DFT results

* CaGe2O5 (Pbam): r2SCAN + SOC SOC-induced valence-band spin splitting 0.00 meV, α (VB spin splitting) 0.00 eV Å, conduction band spin-splitting energy 0.00 meV, spin-splitting strength α in the conduction band 0.00 eV Å
* C7H10S2 (Fdd2): r2SCAN + SOC SOC-induced valence-band spin splitting 0.00 meV, conduction band spin-splitting energy 2 meV
* C17H21BrO (P21, no. 4): r2SCAN + SOC SOC-induced valence-band spin splitting 0.00 meV, conduction band spin-splitting energy 0.00 meV
* C10H11N3O5 (P-1, no. 2): r2SCAN + SOC SOC-induced valence-band spin splitting 0.00 meV, α (VB spin splitting) 0.00 eV Å, conduction band spin-splitting energy 0.00 meV, spin-splitting strength α in the conduction band 0.00 eV Å